First-principles data

- Hf2CuGe2 [C2/m], (100) surface: DFT-r2SCAN surface energy 1.67 J/m2
- Ir2ThSi2 (101) surface [P4/nmm, No. 129]: DFT-r2SCAN surface energy 1.90 J/m2
- Zn2Cd2Te3Se (101) surface [C2, No. 5]: DFT-r2SCAN surface energy 0.30 J/m2
- Au6Cd8Al [R-3], (10-10) surface: DFT-r2SCAN surface energy 0.82 J/m2
- NiFe3 (10-12) surface [P63/mmc, No. 194]: DFT-r2SCAN (remark: perhaps lowered by a distortion) surface energy 2.31 J/m2
- chromium(II) orthosilicate (010) surface [Fddd, No. 70]: DFT-r2SCAN surface energy 1.04 J/m2
- Ti6CN2 [P42/mnm], (101) surface: DFT-r2SCAN surface energy 2.73 J/m2
- PrCaSi3 (111) surface [P21/m, No. 11]: DFT-r2SCAN surface energy 0.77 J/m2
- Ti3GeO8 (20-1) surface [P2/m, No. 10]: DFT-r2SCAN surface energy 0.83 J/m2
- Ga3ZnMg3 (20-1) surface [C2/m, No. 12]: DFT-r2SCAN surface energy 0.75 J/m2
- RuMg2Si2 (001) surface [C2/m, No. 12]: DFT-r2SCAN surface energy 1.20 J/m2
- Ga3AgAs2Te2 (001) surface [P-4m2, No. 115]: r²SCAN+rVV10 surface energy 0.49 J/m2
- YNi4Cu8 [I4/mmm], (001) surface, no spin: DFT-r2SCAN surface energy 1.80 J/m2
- SnHg2GeAs4 (102) surface [I-4, No. 82]: r²SCAN+rVV10 surface energy 0.62 J/m2
- Al4Fe3Mn2 (001) surface [I4/mmm, No. 139]: DFT-r2SCAN surface energy 2.46 J/m2
- A15 AuV3 (321) surface: DFT-r2SCAN surface energy 2.36 J/m2